Calculated properties

crystal, symmetry, system, functional, remark, result
m-hafnium oxide, -, "pair made of an oxygen vacancy defect and niobium substituting for hafnium, ground-state configuration in each charge state", DD-r2SCAN, not checked against measurements, E(+/0) - E_VBM 4.28 eV; linear pressure coefficient of ε(+1/0) − E_VBM 12 meV/GPa; pressure coefficient of EC − ε(+1/0) -4 meV/GPa
Zn_Sn–V_S complex in free-standing monolayer 1T-SnS2, -, -, r2SCAN+rVV10, the same atoms are lower as another defect; an unsure charge correction; such values missed their lab check, E(2+/0) - E_VBM 0.18 eV; E_CBM - E(2+/0) 1.78 eV; defect level ε(+2/0) with respect to the vacuum level -6.94 eV
sapphire (alumina), -, "germanium substituting for aluminum, net spin moment: 0 μB for charge -1, 1 μB for charge -2", DD-r2SCAN, one charge is never the lowest (negative U), E(-/2-) - E_VBM 8.74 eV; E_CBM - E(-/2-) 1.41 eV
O interstitial in amorphous In-Ga-Zn-O (In:Ga:Zn = 2:1:1), -, "site hosting a peroxo group at defect charge 0, one O bound to two In (2.25, 2.34 Å) and the other to three In (2.23, 2.29, 2.30 Å)", r²SCAN, "a learned potential made the glass; not checked against measurements, and a related check on crystals missed; one site in one model; includes a lasting rearrangement of the glass", E(0/2-) - E_VBM 0.39 eV
bixbyite In2O3, Ia-3, "Zn on In's site next to a vacancy of In, on the In site with 6 O neighbours at a mean 2.18 Å and the In site with 6 O neighbours at a mean 2.19 Å, net spin 0 μB at charge -2 and 1 μB at charge -3, in a metastable form at charge -2", DD-r2SCAN, one charge is never the lowest (negative U); the pair isn't bound at some charges, E(2-/3-) - E_VBM 2.64 eV; E_CBM - E(2-/3-) 0.88 eV
BiSbTe3, "P2/m, #10", "nickel substituting for bismuth, atomically ordered alloy", r2SCAN+rVV10 with HSE06 band edges, "an unsure finite-size correction; spin-orbit coupling matters here, and is left out; less sure for a partly filled d or f shell; a charge may not be stable; this method missed its lab check", E(-/3-) - E_VBM 0.60 eV; E_CBM - E(-/3-) 0.01 eV
Ga7AlAs8, F-43m, "interstitial B, an ordered alloy", DD-RSH-CAM, "a lower state may be missing; spin-orbit coupling matters here, and is left out; a charge may not be stable; this method missed its lab check", E(+/0) - E_VBM 1.18 eV; E_CBM - E(+/0) 0.53 eV; E(0/-) - E_VBM 1.19 eV; E_CBM - E(0/-) 0.52 eV
HfZrO4 (HZO), "Pc, #7", "tantalum substituting for hafnium, net spin moment: 2 μB for charge -1, 1 μB for charge -2", HISS, one charge is never the lowest (negative U); this method missed its lab check, E(-/2-) - E_VBM 6.14 eV; E_CBM - E(-/2-) 0.35 eV
Ca on Mo's site in free-standing monolayer 2H-MoS2, -, -, r2SCAN+rVV10, such values missed their lab check, E(-/2-) - E_VBM 1.79 eV; E_CBM - E(-/2-) -0.02 eV; defect level ε(-1/-2) with respect to the vacuum level -4.37 eV
substitutional Sb on the Hf site in freestanding 1T-HfS2 monolayer, -, -, r2SCAN+rVV10 + SOC, such values missed their lab check, E(+/0) - E_VBM 0.38 eV; E_CBM - E(+/0) 1.18 eV; defect level ε(+1/0) with respect to the vacuum level -6.26 eV; E(0/-) - E_VBM 0.66 eV; E_CBM - E(0/-) 0.90 eV; defect level ε(0/-1) with respect to the vacuum level -5.98 eV
AlInP2, "P-4m2, #115", sodium substituting for aluminum, r2SCAN with HSE06 band edges + a polaron self-interaction correction, -, E(-/2-) - E_VBM 0.85 eV; E_CBM - E(-/2-) 1.41 eV
GaAs (gallium arsenide), -, "platinum substituting for gallium, ground-state configuration in each charge state", HSE06, the spin is unsure, E(+/0) - E_VBM 0.20 eV; linear pressure coefficient of ε(+1/0) − E_VBM 4 meV/GPa; pressure coefficient of EC − ε(+1/0) 113 meV/GPa